| formula | case | method | remark | infrared intensity (per cell, field normal to the surface) [km/mol] |
|---|---|---|---|---|
| amorphous SiO2 with 4.1 OH/nm² | band of the Si-O stretch of OH bonded to Si (mixed with the motion of the slab's own bonds; bend of OH bonded to Si; one mode per cell) at the reacting site after the step O-H* + Si2Cl6 → O-Si(SiCl3)Cl2* + HCl (SiCl3 = trichlorosilyl), computational cell 1.5 nm² in area | rev-vdW-DF2 | not checked against measurements; one small patch, and a learned potential made the glass; the product may have lower forms; less sure, as it couples to atoms that were held | 0.6 |